r²SCAN+rVV10 predicts that calcite-type GaBO3 (R-3c, No. 167) has a rigidity modulus of 120 GPa and a Young's modulus of 304 GPa.
r²SCAN gives NiPt5Ga2 (I4/mmm) a net magnetic moment μ of 0.2 μB/atom.